DFT results

At the G0W0@r2SCAN level, 1T-SnSe2 (space group P-3m1) shows an onset of fast impact ionization (II) by conduction electrons in one-shot GW of 4.19 eV, a one-shot GW band gap adopted for the impact-ionization rate calculation of 1.47 eV, an onset energy of fast impact ionization for holes (G0W0) of 2.5 eV and a one-shot GW lifetime of electrons 15 eV above the bottom of the conduction band of 0.61 fs. In the lab, it shows a band gap of 0.97 eV (trigonal, indirect). According to G0W0@r2SCAN, In2Te2S (space group Imm2, orthorhombic) has an onset of fast impact ionization (II) by conduction electrons in one-shot GW of 5.54 eV, a one-shot GW band gap adopted for the impact-ionization rate calculation of 2.05 eV, an onset energy of fast impact ionization for holes (G0W0) of 3.9 eV and a one-shot GW lifetime of electrons 15 eV above the bottom of the conduction band of 0.52 fs. At the G0W0@r2SCAN level, ordered ZnTe0.25S0.75 (space group P-43m, cubic) shows an onset of fast impact ionization (II) by conduction electrons in one-shot GW of 8.23 eV, a one-shot GW band gap adopted for the impact-ionization rate calculation of 2.60 eV, an onset energy of fast impact ionization for holes (G0W0) of 10.8 eV and a one-shot GW lifetime of electrons 15 eV above the bottom of the conduction band of 0.69 fs. At the G0W0@r2SCAN level, Ba(OH)I (barium hydroxide iodide) (space group Pnma, orthorhombic) shows an onset of fast impact ionization (II) by conduction electrons in one-shot GW of 8.85 eV, a one-shot GW band gap adopted for the impact-ionization rate calculation of 6.35 eV, an onset energy of fast impact ionization for holes (G0W0) of 10.5 eV and a one-shot GW lifetime of electrons 15 eV above the bottom of the conduction band of 0.85 fs.